DFT results

Within ωB97M(2)//PBE0-D3(BJ), the gas-phase reaction NiMe2(tmeda) → NiMe(tmeda) + Me (tmeda: tetramethylethylenediamine) (remark: far from the other functionals) is found to have a bond dissociation enthalpy at 298 K of 253.7 kJ/mol. Within r2SCAN+rVV10, Sr-doped polar orthorhombic HfO$_2$ (Pca2₁) with Sr on 3.12% of cation sites and charge-compensating vacancies on 1.56% of O sites ((111)-oriented film at +1% biaxial strain, single Hf$_{31}$SrO$_{63}$ special quasirandom structure) (remark: not checked against measurements) is found to have a lattice constant a of 5.266 Å, a lattice constant b of 5.044 Å and a lattice constant c of 5.083 Å. Within ωB97M-V//ωB97X-D3(BJ), gaseous Ru(CO)(PH3) (name: carbonyl(phosphine)ruthenium) (remark: a ground state's spin is unsure) is found to have a Ru 4d share of the orbital emptied by vertical ionization of 100 % and a root-mean-square radius of the orbital emptied by vertical ionization of 1.1 Å. The reaction O(surface) + 2 HCl(g) → 2 Cl(surface) + H2O(g) on initially clean anatase TiO$_2$(101) after substitution of 7.8 O atoms per nm², each by 2 Cl (1.16 nm^2 surface supercell) was studied in RPBE//r2SCAN+rVV10 (remark: not checked against measurements; a rebuilt layer, which a real surface needn't reach), where its mean reaction energy (from zero up to this coverage) equals -0.12 eV and its mean reaction energy (from 5.2 per nm² up to this coverage) equals -0.61 eV. the unimolecular gas-phase decomposition of BCl(NH$_2$)$_2$ to BCl(NH$_2$) + NH$_2$ was studied in CCSD(T)//ωB97X-D3(BJ) (remark: not checked against measurements), where its bond dissociation energy at 0 K equals 5.47 eV. Within PBEsol ΔSCF on r2SCAN geometries, a vacant oxygen site in alpha-quartz germanium oxide (charge 0, atom: O with 2 Ge at 1.75 to 1.77 Å, 2.9 Å from the defect) (remark: such values missed their lab check) is found to have a core-level O 1s binding-energy shift (relative to the perfect crystal) of -0.33 eV. Within r2SCAN meta-GGA, an O atom (bonded to 4 In; 2.95 Å from the defect) (the higher in shift of 2 such) at interstitial H (charge -1; as H on metal; nearest metals In at 1.8 Å, In at 1.9 Å, In at 2.8 Å, In at 2.9 Å and In at 3.5 Å) in amorphous form of In$_2$O$_3$ (remark: not checked against measurements; a learned potential made the glass; usually not the lowest form at this charge; without the cell's charged background, about 0.2 eV higher per unit of positive charge; with the core hole its sign may differ) is found to have an initial-state O 1s binding-energy shift (relative to its element's mean in the defect-free film) of 0.14 eV and an initial-state O 1s binding-energy shift (relative to the same atom without the defect) of -0.03 eV. Within r2SCAN meta-GGA, a defect pair of a vacant nitrogen site and nitrogen-site oxygen in wurtzite aluminum nitride (space group P6$_3$mc, no. 186) (net charge 0 e) is found to have a Bader charge of Al (one atom 1.0 Å from the defect's centre) of 1.10 e, a Bader charge of Al (one atom 1.9 Å from the defect's centre) of 2.15 e, a Bader charge of Al (mean over 2 atoms 2.4 Å from the defect's centre) of 2.40 e, a Bader charge of N (one atom 2.6 Å from the defect's centre) of -2.40 e, a Bader charge of Al (mean over 2 atoms 3.2 Å from the defect's centre) of 1.71 e and a Bader charge of Al (one atom 3.3 Å from the defect's centre) of 2.41 e. the surface reaction cyclo[C(CHCH$_2$)CHCHCHCH](ads) → cyclo[C(CHCH)CHCHCHCH](ads) + H(ads) on Ir(111) was studied in rev-vdW-DF2 (remark: not checked against measurements), where its reaction energy (each species adsorbed separately) equals 0.07 eV. Within ωB97M-V//PBE0-D3(BJ), gaseous Pd(nacnac)2 (nacnac: N,N'-dimethyl-2,4-pentanediiminato) is found to have a ground-state spin multiplicity of 1. the reaction CHCHCHCHCHCHO* → CHCHCHCHCHCO* + H* on Rh(111) was studied in RPBE//rev-vdW-DF2, where its activation barrier from the adsorbed reactant equals 0.45 eV. Within DFT-LDA, tetragonal ZrO$_2$ (P42/nmc) with cation sites 12.5% occupied by Ta and 3.12% vacant as charge compensation (stress-free, Zr$_{27}$Ta$_4$O$_{64}$ SQS supercell, one configuration) (remark: not checked against measurements; the tetragonal cell is distorted, and is tetragonal only on average) is found to have a mean optical permittivity of 5.61. Within r2SCAN-D4//ωB97X-D3(BJ), gaseous Ta(SiMe3)Cl4 (name: tetrachloro(trimethylsilyl)tantalum) (remark: not checked against measurements) is found to have a vertical ionization energy of 8.61 eV, an adiabatic ionization energy (the cation is rearranged) of 7.19 eV, a vertical electron affinity of 1.63 eV, an adiabatic electron affinity of 2.06 eV and an anion vertical detachment energy of 2.40 eV. Within r2SCAN+rVV10, pseudomorphic Fe on Mo(100) (2 monolayers) (remark: the slab's magnetism may be an artefact) is found to have a work function of 3.54 eV, a shortest distance from the first layer to substrate Mo of 2.68 Å, a Bader charge per atom of the first layer of -0.13 e, a magnitude of the top layer's Hirshfeld spin moment per atom of 3.19 μB and a top layer's d-band centre relative to the Fermi level of -1.45 eV. Interstitial Ta in cubic Y2O3 (space group Ia-3) was studied in r2SCAN meta-GGA, where its distance from the Ta atom to its nearest neighbour, O (charge +5) equals 1.98 Å, its distance from the Ta atom to its nearest neighbour, O (charge +4) equals 2.04 Å, its distance from the Ta atom to its nearest neighbour, O (charge +3) equals 2.12 Å, its distance from the Ta atom to its nearest neighbour, O (charge +2) equals 2.21 Å, its distance from the Ta atom to its nearest neighbour, O (charge +1) equals 2.25 Å and its distance from the Ta atom to its nearest neighbour, O (charge 0) equals 2.28 Å. Within ωB97X-D3(BJ), the transition state of the gas-phase protolysis MoO2Cl2 + HN(CH3)2 → MoO2(N(CH3)2)Cl + HCl (singlet PES) is found to have a H-Cl distance (forming bond) of 1.44 Å and a H-Cl Mayer bond order (forming bond) of 0.70. Within rev-vdW-DF2//r2SCAN+rVV10, the ligand transfer F* + NbCl5 → Cl* + NbFCl4, which hands Cl to a top Hf atom (originally bonded to 5 F and 3 O) on fluorinated monoclinic HfO2(-111), with 18.3 F per nm² (1.31 nm² cell) (remark: not checked against measurements; the product has a lower form; the starting site has a lower form; the surface is metastable, as it has a lower form) is found to have a reaction energy (from the separated reactants to the separated products) of 0.44 eV and a desorption energy of the gaseous product of 1.17 eV. Within r2SCAN + Landauer transport, O at the Σ13 (510)[001] symmetric tilt grain boundary in fcc Cu (interstitial, 1.02 solute atoms per nm²) (remark: this method missed its lab check on pure metals' clean boundaries; may not be converged) is found to have a specific resistance added to the clean boundary's of 0.118 fΩ m², a specific resistance of 0.230 fΩ m², a mean electron reflection probability of 20.6 % and a Landauer conductance per area of 0.8958 ×10¹⁵ S/m². Within r2SCAN+rVV10, the reaction Si-O + HF → Si-F + H-O of one molecule with one Si-O bond in PSG with a 1:8 P:Si atomic ratio (modeled as Si$_{32}$P$_4$O$_{74}$) (initial structure without the molecule, one site selected for a low TS, d(Si–O) = 1.6 Å, ∠Si–O–Si = 147°, neighbors: 4 O (attacked Si), 2 Si (leaving O)) (remark: the glass is a bond-switching model) is found to have a Bader charge of the attacked Si of 3.27 e and a Bader charge of the leaving O of -1.63 e. the gas-phase reaction SiHMe(OEt)2 + NH3 → SiHMe(NH2)(OEt) + EtOH was studied in transition-state theory on PBE0-D3(BJ) (remark: not checked against measurements; the barrier from the reactants' complex may be much higher), where its log10 of the rate per molecule in s⁻¹ under 100 Pa of the co-reactant (200 °C) equals -9.7, its log10 of the rate per molecule in s⁻¹ under 100 Pa of the co-reactant (300 °C) equals -7.7 and its log10 of the rate per molecule in s⁻¹ under 100 Pa of the co-reactant (400 °C) equals -6.3. Within PBEsol on r2SCAN geometries, an extra Li atom in amorphous CaMgSi2O6 (charge +1, Fermi level at mid-gap, mean over cells' lowest sites) (remark: not checked against measurements; a learned potential made the glass) is found to have a solution energy (against bulk Li) of -2.01 eV and a solution energy (against a free Li atom) of -3.69 eV. a free-standing (111) film of 5 cation layers cut from monoclinic (P21/c) ZrO2 (with 5 H2O taken up on each face per 49 Å² cell) was studied in r2SCAN+rVV10 (remark: not checked against measurements), where its mean cation Bader charge in cation layer 1 (counted from the surface, mean of both faces) equals 2.69 e, its mean cation Bader charge in cation layer 2 (counted from the surface, mean of both faces) equals 2.67 e and its mean cation Bader charge in cation layer 3 (counted from the surface, mean of both faces) equals 2.67 e. Ag5 cluster adsorbed on clean alpha-Al$_2$O$_3$(0001) (non-reacted adsorption configuration) was studied in rev-vdW-DF2 (remark: the same calculation in r2SCAN+rVV10 missed its lab check; the flat form isn't level), where its energy of the heaped or upright form less the flat-lying form equals 0.27 eV. Within optB88-vdW//rev-vdW-DF2, the reaction CH3N(CH3)CH2CH2NCH3* → CH3NCH2CHN(CH3)CH3* + H* on Ni/Si-terminated NiSi(111) (remark: the same calculation in rev-vdW-DF2 missed its lab check) is found to have an activation barrier from the adsorbed reactant of 1.39 eV.